Computed values

1. gaseous AlHBr2, 10 Pa in 100 Pa of N2: unimolecular rate theory on ωB97M-V//PBE0-D3(BJ) (remark: this method missed its lab check on main-group rates) log10 of the total rate of unimolecular breakdown in one step, in s⁻¹, at 100 °C -25.5, log10 of the total rate of unimolecular breakdown in one step, in s⁻¹, at 200 °C -17.7, log10 of the total rate of unimolecular breakdown in one step, in s⁻¹, at 300 °C -12.6, log10 of the total rate of unimolecular breakdown in one step, in s⁻¹, at 400 °C -9.1, temperature for a total one-step unimolecular decomposition rate of 0.01 s⁻¹ 790 °C